First-principles data

At the r²SCAN+rVV10 level, orthorhombic Hg<sub>2</sub>PoTe [Pbam] shows a calculated density of 8.88 g/cm³, a formation energy with respect to competing phases of 18 meV atom⁻¹ and a cohesive energy per atom of 1.69 eV/atom.
At the r²SCAN level, monoclinic AlMoYC [P2/c] shows a calculated electronic band gap of 0.00 eV.
According to r²SCAN, hexagonal FeHf<sub>6</sub>Te<sub>2</sub> [P-62m] (remark: the magnetic order is undecided) has a net spin moment of 0.07 μB per atom.
According to HSE06, hexagonal HgRb<sub>2</sub>P [P6<sub>3</sub>/mmc] has a calculated electronic band gap of 1.68 eV.
At the r²SCAN+U level, orthorhombic Ni<sub>5</sub>GeO<sub>10</sub>B<sub>2</sub> [Pnma] shows an average volume per atom of 9.2 Å^3/atom.
At the r²SCAN+rVV10 level, YC3N5 [P-1] shows a net spin moment of 0.00 μB per atom.
According to r²SCAN+rVV10, triclinic CrCs<sub>10</sub>As<sub>14</sub>O<sub>4</sub>I<sub>2</sub> [P1] (no spin) has a calculated density of 4.14 g/cm³ and a cohesive energy per atom of 3.23 eV/atom.
At the r²SCAN level, orthorhombic Zn<sub>2</sub>Sr<sub>3</sub>O<sub>5</sub> [Cmcm] shows an average volume per atom of 15.4 Å^3/atom.
According to r²SCAN, cubic Si<sub>5</sub>P<sub>6</sub>H<sub>14</sub> [I2<sub>1</sub>3] has a ΔE<sub>f</sub> of -0.04 eV/atom.
At the r²SCAN level, orthorhombic FeNbB<sub>2</sub> [Pnma] shows an incompressibility of 256 GPa.
At the r²SCAN+U level, rhombohedral mercury titanate [R-3] shows a calculated density of 7.94 g/cm³ and a formation energy with respect to competing phases of 58 meV atom⁻¹.
At the derived from the RPA on formation and cohesion (on r²SCAN's orbitals) level, trigonal BeSrO<sub>2</sub> [P3<sub>1</sub>21] shows a random-phase approximation (RPA) formation energy E<sub>f</sub> normalized per O atom of -6.03 eV.
According to r²SCAN+DMFT at 600 K, paramagnetic, rhombohedral Zn<sub>2</sub>MnAs<sub>2</sub> [R-3m] (double counting: following, bands: r2scan, kelvin: 600) has a largest long-lived local moment along one axis in paramagnetic DMFT of 4.75 Bohr magnetons and a largest single-axis instantaneous local moment from dynamical mean-field theory of 4.77 Bohr magnetons.
According to diffusion Monte Carlo on cohesion (with LDA's fixed nodes), NaIO3 [R3c] has an E<sub>coh</sub> (DMC) of 2.97 eV/atom.
At the r²SCAN level, the (0001) surface of NbWFe4 [P63mc] shows an E<sub>surf</sub> of 2.77 J/m2.
At the r²SCAN level, hexagonal Mn<sub>3</sub>Mo<sub>9</sub>C<sub>4</sub> [P6<sub>3</sub>/mmc] shows a max. atomic moment of 3.39 Bohr magnetons, a saturation magnetization of 0.00 T, a magnitude of the spin polarization at the Fermi level of 0.00 % and an energy of the lowest non-ferromagnetic order relative to the ferromagnetic state of -233 meV per magnetic atom.